Simulation summary

F-terminated Si(100)-(2×1), one F per dimer atom, etch step F2(g) → F (on a further Si and a further Si) + F (on the site's own Si), with the surface's Si-Si parted (the first reaction of F2 near the Si-Ge back bond of (*Ge)2SiF2; once the site has reacted with 1 F2; Ge in place of three of the site's Si neighbours), 1.18 nm² supercell / rev-vdW-DF2//r2SCAN+rVV10 (remark: not checked against measurements) / binding energy of the reactant on the surface before reaction (negative if bound): -0.10 eV / reaction energy ΔE_r from the isolated reactants to the product: -5.90 eV
silanol-terminated SiO2(101) in the α-cristobalite structure, α_OH = 4.9 OH/nm² (single silanols only), reaction O-Hf(NEtMe)2(OH)* + H2O → O-Hf(NEtMe)(OH)2* + HNEtMe (co-reactant's ligand exchange; following O-H* + Hf(NEtMe)4 → O-Hf(NEtMe)3* + HNEtMe and then O-Hf(NEtMe)3* + H2O → O-Hf(NEtMe)2(OH)* + HNEtMe; the grafted Hf is bonded to one O and one OH of the surface), 1.63 nm² supercell / ωB97M-V//r2SCAN+rVV10 (remark: not checked against measurements) / pre-reaction adsorption energy, negative when bound: -0.76 eV / ΔE_rxn from the separated reactants to the separated products: -0.33 eV / energy of the separated products relative to the separated reactants, at the best site found: -0.57 eV / reaction energy from separated reactants to adsorbed products, before desorption: -1.21 eV / product desorption energy: 0.88 eV